DFT results

Within DFT (PBEsol), a 6-atom Co cluster on bare θ-TaN(0001), ending in Ta (lowest form found, unreacted with the surface) (remark: the same calculation in r2SCAN+rVV10 missed its lab check) is found to have an average adatom–adatom binding energy per atom of the cluster, isolated-adatom reference (positive = attractive) of 0.10 eV, a formation energy per metal atom (reference: bulk metal) of 0.05 eV, an Eb/n relative to isolated gas-phase atoms (positive = bound) of 5.77 eV, a binding energy relative to separate adsorbed clusters of 4 and 2 atoms (positive if bound) of 0.67 eV and a binding energy relative to separate adsorbed clusters of 3 and 3 atoms (positive if bound) of 0.61 eV.

Within DFT (PBEsol), the TaC(100)-supported Ru_2 cluster (bare support) (lowest total energy among the structures sampled, no cluster-surface reaction) (remark: the same calculation in r2SCAN+rVV10 missed its lab check) is found to have an average adatom–adatom binding energy per atom of the cluster, isolated-adatom reference (positive = attractive) of 0.50 eV, a dissociation energy for loss of one atom as an isolated adatom of 1.00 eV, a formation energy per metal atom (reference: bulk metal) of 1.61 eV and an Eb/n relative to isolated gas-phase atoms (positive = bound) of 6.16 eV.

Within rev-vdW-DF2, a 3-atom zinc nucleus on the clean α-Al2O3(0001) surface (lowest total energy among the structures sampled, no cluster-surface reaction) (remark: the same calculation in r2SCAN+rVV10 missed its lab check; the flat form isn't level) is found to have an average adatom–adatom binding energy per atom of the cluster, isolated-adatom reference (positive = attractive) of 0.11 eV, a formation energy per metal atom (reference: bulk metal) of 0.69 eV and an Eb/n relative to isolated gas-phase atoms (positive = bound) of 0.42 eV.

a 4-atom Pt cluster on Al(111) (lowest form found, unreacted with the surface) was studied in r2SCAN+rVV10 (remark: this method missed its lab check; a larger cell may hold a lower, longer shape; rests on an intact structure that is metastable against reacting with the surface), where its average adatom–adatom binding energy per atom of the cluster, isolated-adatom reference (positive = attractive) equals 0.11 eV, its dissociation energy for loss of one atom as an isolated adatom equals -0.03 eV, its formation energy per metal atom (reference: bulk metal) equals -0.42 eV, its Eb/n relative to isolated gas-phase atoms (positive = bound) equals 6.53 eV and its binding energy relative to separate adsorbed clusters of 2 and 2 atoms (positive if bound) equals 0.21 eV.

Within r2SCAN+rVV10, Pt_2 supported on single-layer h-BN (lowest total energy among the structures sampled, no cluster-surface reaction) (remark: this method missed its lab check) is found to have an average adatom–adatom binding energy per atom of the cluster, isolated-adatom reference (positive = attractive) of 0.81 eV, a dissociation energy for loss of one atom as an isolated adatom of 1.61 eV, a formation energy per metal atom (reference: bulk metal) of 3.60 eV and an Eb/n relative to isolated gas-phase atoms (positive = bound) of 2.51 eV.

Within rev-vdW-DF2, a cluster of 6 Ag atoms on a single layer of 1T-HfS2 (lowest total energy among the structures sampled, no cluster-surface reaction) (remark: the same calculation in r2SCAN+rVV10 missed its lab check) is found to have an average adatom–adatom binding energy per atom of the cluster, isolated-adatom reference (positive = attractive) of 0.50 eV, a dissociation energy for loss of one atom as an isolated adatom of 0.82 eV, a formation energy per metal atom (reference: bulk metal) of 0.96 eV, an Eb/n relative to isolated gas-phase atoms (positive = bound) of 1.81 eV, a binding energy relative to separate adsorbed clusters of 4 and 2 atoms (positive if bound) of 1.42 eV and a binding energy relative to separate adsorbed clusters of 3 and 3 atoms (positive if bound) of 0.66 eV.

Within RPBE, Ta(110)-supported Ir4 cluster (lowest total energy among the structures sampled, no cluster-surface reaction) (remark: the same calculation in r2SCAN+rVV10 missed its lab check) is found to have an average adatom–adatom binding energy per atom of the cluster, isolated-adatom reference (positive = attractive) of -0.17 eV, a dissociation energy for loss of one atom as an isolated adatom of -0.12 eV, a formation energy per metal atom (reference: bulk metal) of -0.91 eV and an Eb/n relative to isolated gas-phase atoms (positive = bound) of 7.44 eV.

Sn_6 on clean β-Mo2N(001) (lowest total energy among the structures sampled, no cluster-surface reaction) was studied in RPBE (remark: the same calculation in r2SCAN+rVV10 missed its lab check), where its average adatom–adatom binding energy per atom of the cluster, isolated-adatom reference (positive = attractive) equals -0.14 eV, its dissociation energy for loss of one atom as an isolated adatom equals -0.49 eV, its Eb/n relative to isolated gas-phase atoms (positive = bound) equals 3.37 eV, its binding energy relative to separate adsorbed clusters of 4 and 2 atoms (positive if bound) equals 0.00 eV and its binding energy relative to separate adsorbed clusters of 3 and 3 atoms (positive if bound) equals -0.18 eV.

a 4-atom Rh cluster on TiN(111), with a full layer of O in the places of the next N, and H on one O in three (lowest form found, unreacted with the surface) was studied in r2SCAN+rVV10 (remark: this method missed its lab check; rests on an intact structure that is metastable against reacting with the surface; an idealized termination), where its average adatom–adatom binding energy per atom of the cluster, isolated-adatom reference (positive = attractive) equals 1.25 eV, its dissociation energy for loss of one atom as an isolated adatom equals 2.25 eV, its formation energy per metal atom (reference: bulk metal) equals 2.78 eV, its Eb/n relative to isolated gas-phase atoms (positive = bound) equals 3.00 eV and its binding energy relative to separate adsorbed clusters of 2 and 2 atoms (positive if bound) equals 3.27 eV.

a cluster of 2 Ir atoms on α-cristobalite SiO2(101) with 4.9 surface F per nm² (lowest total energy among the structures sampled, no cluster-surface reaction) was studied in DFT (PBEsol) (remark: the same calculation in r2SCAN+rVV10 missed its lab check; an atom lies within the surface; rests on an intact structure that is metastable against reacting with the surface), where its average adatom–adatom binding energy per atom of the cluster, isolated-adatom reference (positive = attractive) equals 1.54 eV and its dissociation energy for loss of one atom as an isolated adatom equals 3.07 eV.

Within r2SCAN+rVV10, a 6-atom Sb cluster on Ru(0001) (lowest form found, unreacted with the surface) (remark: this method missed its lab check; a larger cell may hold a lower, longer shape) is found to have an average adatom–adatom binding energy per atom of the cluster, isolated-adatom reference (positive = attractive) of -0.04 eV, an Eb/n relative to isolated gas-phase atoms (positive = bound) of 4.67 eV, a binding energy relative to separate adsorbed clusters of 4 and 2 atoms (positive if bound) of -0.34 eV and a binding energy relative to separate adsorbed clusters of 3 and 3 atoms (positive if bound) of -0.48 eV.

the GaAs(110)-supported Co_3 cluster (bare support) (most stable isomer identified, with any surface reaction) was studied in r2SCAN+rVV10 (remark: this method missed its lab check; an atom lies within the surface; it reacts with the surface, and a lower structure may well be missing; its magnetic state differs between methods), where its average adatom–adatom binding energy per atom of the cluster, isolated-adatom reference (positive = attractive) equals 0.51 eV and its Eb/n relative to isolated gas-phase atoms (positive = bound) equals 3.61 eV.

Within r2SCAN+rVV10, a 3-atom Mn cluster on monolayer WS2 (lowest form found, unreacted with the surface) (remark: this method missed its lab check) is found to have an average adatom–adatom binding energy per atom of the cluster, isolated-adatom reference (positive = attractive) of 0.75 eV and an Eb/n relative to isolated gas-phase atoms (positive = bound) of 1.40 eV.

a 2-atom Ni cluster on bare NiAl(110) (lowest form found, unreacted with the surface) was studied in r2SCAN+rVV10 (remark: this method missed its lab check), where its average adatom–adatom binding energy per atom of the cluster, isolated-adatom reference (positive = attractive) equals 0.12 eV, its dissociation energy for loss of one atom as an isolated adatom equals 0.24 eV, its formation energy per metal atom (reference: bulk metal) equals 1.08 eV and its Eb/n relative to isolated gas-phase atoms (positive = bound) equals 3.76 eV.

Ir(111)-supported Ag5 cluster (lowest total energy among the structures sampled, no cluster-surface reaction) was studied in DFT (PBEsol) (remark: the same calculation in r2SCAN+rVV10 missed its lab check), where its average adatom–adatom binding energy per atom of the cluster, isolated-adatom reference (positive = attractive) equals 0.16 eV, its dissociation energy for loss of one atom as an isolated adatom equals 0.27 eV, its formation energy per metal atom (reference: bulk metal) equals 0.06 eV, its Eb/n relative to isolated gas-phase atoms (positive = bound) equals 3.03 eV and its binding energy relative to separate adsorbed clusters of 3 and 2 atoms (positive if bound) equals 0.38 eV.

Within DFT (PBEsol), Fe6 cluster adsorbed on the clean (-111) surface of monoclinic HfO2 (lowest total energy among the structures sampled, no cluster-surface reaction) (remark: the same calculation in r2SCAN+rVV10 missed its lab check; rests on an intact structure that is metastable against reacting with the surface) is found to have an average adatom–adatom binding energy per atom of the cluster, isolated-adatom reference (positive = attractive) of 1.74 eV and a dissociation energy for loss of one atom as an isolated adatom of 1.96 eV.

a 2-atom iridium nucleus on the clean α-MoO3(010) surface (lowest total energy among the structures sampled, no cluster-surface reaction) was studied in DFT (PBEsol) (remark: the same calculation in r2SCAN+rVV10 missed its lab check), where its average adatom–adatom binding energy per atom of the cluster, isolated-adatom reference (positive = attractive) equals 0.44 eV, its dissociation energy for loss of one atom as an isolated adatom equals 0.87 eV, its formation energy per metal atom (reference: bulk metal) equals 2.85 eV and its Eb/n relative to isolated gas-phase atoms (positive = bound) equals 5.52 eV.

Within HSE06+D3(BJ)//r2SCAN+rVV10, the GaN(10-10)-supported Ni_4 cluster (bare support) (lowest total energy among the structures sampled, no cluster-surface reaction) (remark: the same calculation in r2SCAN+rVV10 missed its lab check) is found to have an average adatom–adatom binding energy per atom of the cluster, isolated-adatom reference (positive = attractive) of 0.54 eV, an Eb/n relative to isolated gas-phase atoms (positive = bound) of 3.01 eV and a binding energy relative to separate adsorbed clusters of 2 and 2 atoms (positive if bound) of 0.32 eV.

a cluster of 2 Mn atoms on adsorbate-free Ge(100) in the p(2×2) buckled-dimer reconstruction (most stable isomer identified, with any surface reaction) was studied in rev-vdW-DF2 (remark: the same calculation in r2SCAN+rVV10 missed its lab check; an atom lies within the surface; it reacts with the surface, and a lower structure may well be missing; its magnetic state differs between methods), where its average adatom–adatom binding energy per atom of the cluster, isolated-adatom reference (positive = attractive) equals 0.16 eV.

Within RPBE, a 3-atom Sb cluster on Mo(110) (lowest form found, unreacted with the surface) (remark: the same calculation in r2SCAN+rVV10 missed its lab check) is found to have an average adatom–adatom binding energy per atom of the cluster, isolated-adatom reference (positive = attractive) of -0.15 eV, a dissociation energy for loss of one atom as an isolated adatom of -0.24 eV and an Eb/n relative to isolated gas-phase atoms (positive = bound) of 3.97 eV.

a 2-atom In cluster on monolayer WSe2 (lowest form found, unreacted with the surface) was studied in DFT (PBEsol) (remark: the same calculation in r2SCAN+rVV10 missed its lab check), where its average adatom–adatom binding energy per atom of the cluster, isolated-adatom reference (positive = attractive) equals 0.28 eV, its dissociation energy for loss of one atom as an isolated adatom equals 0.56 eV and its Eb/n relative to isolated gas-phase atoms (positive = bound) equals 1.26 eV.

a cluster of 4 Au atoms on adsorbate-free Si(100) in the p(2×2) buckled-dimer reconstruction (lowest total energy among the structures sampled, no cluster-surface reaction) was studied in r2SCAN+rVV10 (remark: this method missed its lab check; may include a change of the surface itself; rests on an intact structure that is metastable against reacting with the surface), where its average adatom–adatom binding energy per atom of the cluster, isolated-adatom reference (positive = attractive) equals -0.02 eV and its dissociation energy for loss of one atom as an isolated adatom equals -0.13 eV.

Within r2SCAN+rVV10, the MgO(100)-supported Mo_5 cluster (bare support) (lowest total energy among the structures sampled, no cluster-surface reaction) (remark: this method missed its lab check) is found to have an average adatom–adatom binding energy per atom of the cluster, isolated-adatom reference (positive = attractive) of 2.36 eV, a dissociation energy for loss of one atom as an isolated adatom of 3.05 eV, a formation energy per metal atom (reference: bulk metal) of 2.99 eV, an Eb/n relative to isolated gas-phase atoms (positive = bound) of 3.00 eV and a binding energy relative to separate adsorbed clusters of 3 and 2 atoms (positive if bound) of 3.93 eV.

a 4-atom antimony nucleus on the surface of monolayer MoS2 (lowest total energy among the structures sampled, no cluster-surface reaction) was studied in DFT (PBEsol) (remark: the same calculation in r2SCAN+rVV10 missed its lab check), where its average adatom–adatom binding energy per atom of the cluster, isolated-adatom reference (positive = attractive) equals 2.22 eV, its dissociation energy for loss of one atom as an isolated adatom equals 3.72 eV, its Eb/n relative to isolated gas-phase atoms (positive = bound) equals 2.69 eV and its binding energy relative to separate adsorbed clusters of 2 and 2 atoms (positive if bound) equals 3.41 eV.

an adsorbed rhodium cluster of 6 atoms on graphene (lowest total energy among the structures sampled, no cluster-surface reaction) was studied in DFT (PBEsol) (remark: the same calculation in r2SCAN+rVV10 missed its lab check), where its average adatom–adatom binding energy per atom of the cluster, isolated-adatom reference (positive = attractive) equals 1.68 eV, its dissociation energy for loss of one atom as an isolated adatom equals 2.37 eV, its formation energy per metal atom (reference: bulk metal) equals 2.65 eV, its Eb/n relative to isolated gas-phase atoms (positive = bound) equals 4.02 eV, its binding energy relative to separate adsorbed clusters of 4 and 2 atoms (positive if bound) equals 3.51 eV and its binding energy relative to separate adsorbed clusters of 3 and 3 atoms (positive if bound) equals 4.07 eV.

a cluster of 6 Cu atoms on W(110) precovered with 0.5 ML of O at threefold sites in a (2×1) pattern (lowest total energy among the structures sampled, no cluster-surface reaction) was studied in DFT (PBEsol) (remark: the same calculation in r2SCAN+rVV10 missed its lab check; a larger cell may hold a lower, longer shape; rests on an intact structure that is metastable against reacting with the surface), where its average adatom–adatom binding energy per atom of the cluster, isolated-adatom reference (positive = attractive) equals 0.09 eV, its dissociation energy for loss of one atom as an isolated adatom equals 0.06 eV, its formation energy per metal atom (reference: bulk metal) equals 0.80 eV, its Eb/n relative to isolated gas-phase atoms (positive = bound) equals 3.28 eV and its binding energy relative to separate adsorbed clusters of 3 and 3 atoms (positive if bound) equals -0.88 eV.

Ag(111)-supported W2 cluster (lowest total energy among the structures sampled, no cluster-surface reaction) was studied in RPBE (remark: the same calculation in r2SCAN+rVV10 missed its lab check), where its average adatom–adatom binding energy per atom of the cluster, isolated-adatom reference (positive = attractive) equals 1.75 eV, its dissociation energy for loss of one atom as an isolated adatom equals 3.50 eV, its formation energy per metal atom (reference: bulk metal) equals 4.05 eV and its Eb/n relative to isolated gas-phase atoms (positive = bound) equals 3.60 eV.

Within r2SCAN+rVV10, Mo 6-atom cluster on the bare (001) face of tetragonal W2N (β-Mo2N-type) (lowest total energy among the structures sampled, no cluster-surface reaction) (remark: this method missed its lab check; rests on an intact structure that is metastable against reacting with the surface; the slab's magnetism may be an artefact; the surface is metastable, as it has a lower form) is found to have an average adatom–adatom binding energy per atom of the cluster, isolated-adatom reference (positive = attractive) of 0.76 eV, a dissociation energy for loss of one atom as an isolated adatom of 0.99 eV, a formation energy per metal atom (reference: bulk metal) of 1.05 eV, an Eb/n relative to isolated gas-phase atoms (positive = bound) of 4.94 eV, a binding energy relative to separate adsorbed clusters of 4 and 2 atoms (positive if bound) of 1.47 eV and a binding energy relative to separate adsorbed clusters of 3 and 3 atoms (positive if bound) of 1.37 eV.

a 6-atom Co cluster on Cu(100) (lowest form found, unreacted with the surface) was studied in r2SCAN+rVV10 (remark: this method missed its lab check), where its average adatom–adatom binding energy per atom of the cluster, isolated-adatom reference (positive = attractive) equals 0.52 eV, its dissociation energy for loss of one atom as an isolated adatom equals 0.81 eV, its Eb/n relative to isolated gas-phase atoms (positive = bound) equals 3.93 eV, its binding energy relative to separate adsorbed clusters of 4 and 2 atoms (positive if bound) equals 0.91 eV and its binding energy relative to separate adsorbed clusters of 3 and 3 atoms (positive if bound) equals 1.15 eV.

Ti(0001)-supported Cu4 cluster (lowest total energy among the structures sampled, no cluster-surface reaction) was studied in r2SCAN+rVV10 (remark: this method missed its lab check; the slab's magnetism may be an artefact), where its average adatom–adatom binding energy per atom of the cluster, isolated-adatom reference (positive = attractive) equals 0.33 eV, its dissociation energy for loss of one atom as an isolated adatom equals 0.47 eV, its formation energy per metal atom (reference: bulk metal) equals 0.19 eV, its Eb/n relative to isolated gas-phase atoms (positive = bound) equals 3.94 eV and its binding energy relative to separate adsorbed clusters of 2 and 2 atoms (positive if bound) equals 0.31 eV.

Within RPBE, a 3-atom Ir cluster on bare RuO2(110) (lowest form found, unreacted with the surface) (remark: the same calculation in r2SCAN+rVV10 missed its lab check; rests on an intact structure that is metastable against reacting with the surface; the slab's magnetism may be an artefact) is found to have an average adatom–adatom binding energy per atom of the cluster, isolated-adatom reference (positive = attractive) of 0.67 eV and a dissociation energy for loss of one atom as an isolated adatom of 1.05 eV.

the ZrN(100)-supported Cu_5 cluster (bare support) (lowest total energy among the structures sampled, no cluster-surface reaction) was studied in RPBE (remark: the same calculation in r2SCAN+rVV10 missed its lab check; the flat form isn't level), where its average adatom–adatom binding energy per atom of the cluster, isolated-adatom reference (positive = attractive) equals 0.47 eV, its formation energy per metal atom (reference: bulk metal) equals 0.76 eV, its Eb/n relative to isolated gas-phase atoms (positive = bound) equals 2.28 eV and its binding energy relative to separate adsorbed clusters of 3 and 2 atoms (positive if bound) equals 1.36 eV.